Calculated properties

1. La2Ag2SiSn (space group P3m1): r2SCAN formation energy -0.64 eV per atom
2. BiCdInBr5Cl (space group P1): HSE06 formation energy -0.94 eV per atom
3. MoTiCAs (space group P-6m2): r2SCAN-L formation energy -0.62 eV per atom
4. Zr2AgIn (space group Pmmm): LAK formation energy -0.10 eV per atom
5. Cs2KF3 (space group I4/mmm): LDA (remark: doubtful: it relaxed to a cell whose proportions differ from the given one's by over 8%) formation energy -2.52 eV per atom
6. SrGeN2 (space group I-42d): SevenNet-l3i5 (machine-learned potential) formation energy -0.58 eV per atom
7. Sr2PtAl2Ga (space group P-6m2): PBEsol formation energy -0.55 eV per atom
8. foordite (Nb2SnO6): HSE06 formation energy -2.43 eV per atom